Calculated properties

When the carbon-fluorine pair (C_O–Fᵢ) in α-quartz SiO₂ (charge 0, spin 1/2, about C1 symmetry, nucleus: O with 2 Si at 1.61 to 1.62 Å, 3.47 Å from the atom with the most spin) is calculated with DD-PBE0 on HSE06 geometries, the isotropic ¹⁷O HFCC is -1.91 MHz, the electron–nuclear dipolar coupling constant T for ¹⁷O (A∥ = A_iso + 2T) is -0.55 MHz, the e²qQ/h for ¹⁷O is -5.53 MHz and the integrated spin magnetization in the atom's Voronoi volume is 0.005 electrons.
When CH₃N(CH₃)CH₂C(CH₃)O/Cu(111) is calculated with optB88-vdW//rev-vdW-DF2 (remark: the same calculation in rev-vdW-DF2 missed its lab check), the energy of adsorption (negative = exothermic) is -1.00 eV and the formation energy w.r.t. CH₄(g) + H₂O(g) + NH₃(g) + H₂(g) is 4.34 eV.
When interstitial C in monoclinic HfO2 in P21/c (net spin 0 μB at charge +4 and 1 μB at charge +3, in a metastable form at charge +3) is calculated with HSE (remark: one charge is never the lowest (negative U); the host also self-traps holes; such values missed their lab check), the PL FWHM (0 K, hole capture, initial charge +3) is 0.54 eV.
We ran harmonic transition-state theory on optB88-vdW//rev-vdW-DF2 on the dissociation of adsorbed CCCC into 2 adsorbed C2 on Ru/Si-terminated CsCl-type RuSi(110) (remark: the same calculation in rev-vdW-DF2 missed its lab check on barriers) and found that its base-10 logarithm of the per-site reverse rate constant in s⁻¹ at 300 °C and unit coverages is 4.7.
We ran DFT-LDA on a 4-monolayer MoSe₂ film in the AbA/BcB/CaC/AbA configuration (stacking listed bottom to top, anions in uppercase) (remark: not checked against measurements) and found that its van der Waals gap between the facing atomic planes of layers 1 and 2 from the bottom is 3.039 angstrom, its van der Waals gap between the facing atomic planes of layers 2 and 3 from the bottom is 3.044 angstrom and its van der Waals gap between the facing atomic planes of layers 3 and 4 from the bottom is 3.040 angstrom.
When the removal of one surface atom as H2O(g) on fluorinated α-Al₂O₃(0001) (15.3 bridging F/nm²) after adsorption of 5.8 HF/nm² (1.37 nm^2 surface supercell) is calculated with r²SCAN+rVV10 (remark: not checked against measurements; a rebuilt layer, which a real surface needn't reach; an upper bound), the removal energy at the easiest site found, with any ligands taken from the surface is 1.55 eV.
When the reaction Ru(cyclo[C(CHCH3)CHCHCHCH])(dmpd)* → Ru(dmpd)* + cyclo[C(CHCH3)CHCHCHCH]* on Ru(10-11) (dmpd: 2,4-dimethylpentadienyl) is calculated with rev-vdW-DF2 (remark: the barrier may be too low, as DFT didn't follow the whole path; the saddle is mainly another motion than the bond's breaking), the Ru-C bond length in the transition state (breaking bond) is 2.52 angstrom, the imaginary frequency of the transition state (magnitude, rigid slab) is 106 1/cm, the net Bader charge on the adsorbate in the activated complex is -1.14 e and the E_ZPE(TS) − E_ZPE(IS) is -0.12 eV.
We ran PBE0-D3(BJ)//ωB97X-D3(BJ) on the gas-phase dissociation MoCpMe2 → MoCpMe + CH3 (remark: not checked against measurements; a ground state's spin is unsure) and found that its energy required to break the bond at T = 0 K is 2.33 eV.
When an O atom (bonded to 4 Zn; 3.15 Å from the defect) at an O vacancy holding one H (charge +1; as H on metal; the missing O was bonded to 1 In, 1 Ga and 1 Zn; nearest metals Ga at 2.0 Å, Zn at 2.0 Å, In at 2.5 Å, Zn at 3.2 Å and In at 3.4 Å) in InGaZnO₄ (amorphous) is calculated with r²SCAN (remark: not checked against measurements; a learned potential made the glass; without the cell's charged background, about 0.2 eV higher per unit of positive charge; with the core hole its sign may differ), the initial-state O 1s core-level shift (CLS) from the mean O binding energy in the defect-free film is 0.34 eV and the initial-state ΔBE(O 1s) vs. the same atom without the defect is 0.15 eV.
When adsorbed WCl₅ on unpassivated Si(100) with a p(2×2) buckled-dimer reconstruction (not dissociated, surface concentration 0.85E14 cm-2) is calculated with r²SCAN+rVV10 (remark: at best metastable, as a reacted form is lower in r2SCAN+rVV10), the Bader charge on the adsorbate (net, positive for electron loss) is -1.61 e, the vacuum level shift ΔE_vac due to adsorption is 0.14 eV and the size of the Hirshfeld-partitioned spin moment on the adsorbed species is 2.84 μB.
We ran r²SCAN on α-WSi₂ and found that its cell length a is 3.2116 angstrom and its c is 7.8037 angstrom. Experimentally, it has a = 3.21, c = 7.829 Å (tetragonal).
We ran B3LYP-D4/C-PCM on the reaction in water of the NH₂O⁻ anion with the silicon nitride model compound SiF₃-NHSiH₃ to break the Si–N bond (3 additional explicit water molecules, 1 M etchant, associative mechanism) (remark: this method missed its lab check; ωB97M-V's Si-N barriers are far below those from measured etch rates) and found that its Gibbs free energy at 25 °C of the upper point relative to the lower point (points taken from the ωB97M-V barrier) is 44.6 kJ/mol.
When the reaction MoO2Cl2 → MoO2Cl2* (between the inhibitors) at a full inhibitor layer of pyridine (bound by pyridine → C5H4N* + H*; 3.8 per nm²) on bare C54-TiSi₂(001) slab (1.57 nm² surface unit cell, gas-phase pressure of 10 Pa) is calculated with transition-state theory on rev-vdW-DF2//r²SCAN+rVV10 (remark: not checked against measurements; a lower path may exist; from a constrained structure, not a true saddle; the adsorbed precursor is ionized, so this holds only at about one per cell; the slab has a lower form; the top may be a constrained point on the way into the layer; with estimated vibrations), the base-10 logarithm of the unimolecular rate constant from the adsorbed state in s⁻¹ at 400 °C is 10.0.
We ran optB88-vdW//rev-vdW-DF2 on the reaction cyclo[CCCHCHCH]* → CHCHCHCC* on Ni/Si-terminated NiSi(111) (remark: the same calculation in rev-vdW-DF2 missed its lab check; the surface itself rearranges) and found that its intrinsic activation energy of the surface step, from the adsorbed reactant is 2.11 eV.
We ran RPBE//rev-vdW-DF2 on CH₃C(O)₂CHC(CH₂)O* → CH₃C(O)₂CC(CH₂)O* + H* on Mo(111) (remark: not checked against measurements) and found that its ΔEr (each adsorbed species calculated separately) is 0.08 eV.
When the reaction H* + H* → H2(g) (recombinative desorption) at the two atoms of one dimer (Ge-H and Ge-H) on otherwise Cl-covered Ge(001)-2×1 (2.56 nm² cell) is calculated with r²SCAN+rVV10, the ZPE correction to the barrier is -0.13 eV and the ΔE_ZPE of the reaction, with the products at infinite separation is -0.14 eV.
We ran HISS on a Si dangling bond (backed by two Si and one O) near the interface of Al2O3 on Si(001) (0.6 Å into the Si from interface 2, the lower (001) face of Si against Al2O3, total charge +1, reaction: Si-H + H in a bond of the channel → bare Si + H2) (remark: one path at one site in one model; the same calculation in HSE06 missed its lab check) and found that its Ea,fwd is 1.17 eV, its reverse energy barrier is 0.91 eV and its reaction energy (negative = exothermic) is 0.26 eV.
When the gas-phase ion-pair formation e⁻ + SiCpCl2 → SiCl2⁻ + Cp⁺ + e⁻ is calculated with r²SCAN-D4//ωB97X-D3(BJ) (remark: not checked against measurements), the thermodynamic threshold energy at 0 K is 8.25 eV.
When vacancy-mediated zinc diffusion on the titanium sublattice in delta-TiN (path: the lowest for long-range travel) is calculated with GGA-PBEsol (remark: a rival form or path lies close; not checked against measurements), the diffusion barrier at -1.5% volume change under isotropic (hydrostatic) strain is 3.820 eV, the diffusion barrier at +1.5% volume change under isotropic (hydrostatic) strain is 3.454 eV, the migration energy at -2% biaxial strain in the (001) plane for the most favorable orientation is 3.889 eV, the migration energy at +2% biaxial strain in the (001) plane for the most favorable orientation is 3.184 eV, the diffusion barrier for the most favourable orientation under uniaxial [100] loading, strain -1% is 3.685 eV and the diffusion barrier for the most favourable orientation under uniaxial [100] loading, strain +1% is 3.538 eV.
When a Si dangling bond (backed by two Si and one Ge, a model of the Pb1 centre) near the interface of SiO₂ on Si₀.₇₅Ge₀.₂₅(001) pseudomorphic to Si (1.0 Å into the Si0.75Ge0.25 from interface 1, total charge 0, reaction: Si• + HF → Si-F + H) is calculated with r²SCAN (remark: one path at one site in one model; a route with other bond changes is lower; an end point may not be fully relaxed; more than one step, with one saddle converged; not checked against measurements), the reverse energy barrier is 1.13 eV.
When P-for-S substitution in a suspended 2H Janus MoSSe monolayer is calculated with HSE (remark: such sites, shapes and spins missed their lab check), the total magnetic moment (spin only) in charge state +1 is 0.0 μB, the d_min(P–Mo) in charge state +1 is 2.32 angstrom, the atomic charge of P by Bader partitioning, total charge +1 is -0.35 e, the total magnetic moment (spin only) in charge state 0 is 1 μB, the d_min(P–Mo) in charge state 0 is 2.37 angstrom and the atomic charge of P by Bader partitioning, total charge 0 is -0.39 e.
When polar orthorhombic (Pca21) HfO2 with Be on 6.25% of the cation sites and compensating vacancies on 3.12% of the O sites (stress-free, one quasi-random Hf30Be2O62 cell, uniform polarization reversal through the tetragonal structure) is calculated with r²SCAN+rVV10 (remark: the tetragonal structure is distorted), the average displacement of the anions with respect to the cations is 0.478 angstrom and the average effective charge carried by an anion during switching is -1.97 e.
We ran LAK on r²SCAN geometries on an O atom (bonded to 3 In and 1 Zn; to 2 In and 1 Zn without the defect; 2.96 Å from the defect) at interstitial H (charge -1; as H on metal; nearest metals In at 1.7 Å, In at 3.1 Å, In at 3.3 Å, Ga at 3.6 Å and Zn at 3.7 Å) in amorphous InGaZnO_x (In/Ga/Zn molar ratio 3/1/2) (remark: such values missed their lab check; a learned potential made the glass; usually not the lowest form at this charge) and found that its ¹⁷O quadrupolar coupling constant C_Q is -3.13 MHz.
When the gas-phase reaction Al(MeCp)Cl2 → AlHCl2 + cyclo[C(CH2)CHCHCHCH] is calculated with r²SCAN+rVV10//PBE0-D3(BJ) (remark: the same calculation in ωB97M-V missed its lab check on main-group barriers; the saddle lies below the separated products; a bond opens before this saddle, over an unknown barrier), the one-step enthalpy of activation, 298 K is 194.1 kJ/mol.